r2SCAN with semicore states predicts that an O atom (bonded to 2 In and 1 Zn at 1.88 to 2.05 Å) in melt-quenched amorphous InGaZnO4 (quench rate 3 K/ps) (defect-free, quenched sample 4) (remark: such values missed their lab check; a learned potential made the glass) has a ¹⁷O NMR quadrupolar coupling parameter C_Q of 5.12 MHz.